[harmonic phonons (r2SCAN+U, with PBEsol+U's Born charges)] V3MoO6 (R3, #146): softest zone-centre optic mode frequency (r²SCAN+U, negative when imaginary) = 205 cm⁻¹, max. phonon frequency at q = 0 (r2SCAN+U, without NAC) = 655 cm⁻¹, wavenumber of the softest cell-doubling mode from r²SCAN+U (negative when imaginary) = 79 cm⁻¹, maximum phonon frequency ω_max calculated with r²SCAN+U = 671 cm⁻¹, average phonon frequency (r2SCAN+U) = 368 cm⁻¹, upper limit over lower limit of the lowest-frequency gap in the r2SCAN+U phonon spectrum (set to 1 without a gap) = 1.02
[r2SCAN+U, harmonic] V6O13 (C2/m): softest zone-centre optic mode frequency (r²SCAN+U, negative when imaginary) = -194 cm⁻¹, max. phonon frequency at q = 0 (r2SCAN+U, without NAC) = 911 cm⁻¹, wavenumber of the softest cell-doubling mode from r²SCAN+U (negative when imaginary) = -653 cm⁻¹, imaginary soft-mode frequency from r2SCAN with a Hubbard U correction (most negative value, 0 if none) = -653 cm⁻¹, maximum phonon frequency ω_max calculated with r²SCAN+U = 911 cm⁻¹
[harmonic phonons (r2SCAN+U+rVV10, with PBEsol+U's Born charges)] Mn5O8 (C2/m): softest zone-centre optic mode frequency (r²SCAN+U, negative when imaginary) = 178 cm⁻¹, max. phonon frequency at q = 0 (r2SCAN+U, without NAC) = 700 cm⁻¹, wavenumber of the softest cell-doubling mode from r²SCAN+U (negative when imaginary) = 63 cm⁻¹, imaginary soft-mode frequency from r2SCAN with a Hubbard U correction (most negative value, 0 if none) = 0 cm⁻¹, maximum phonon frequency ω_max calculated with r²SCAN+U = 721 cm⁻¹, average phonon frequency (r2SCAN+U) = 403 cm⁻¹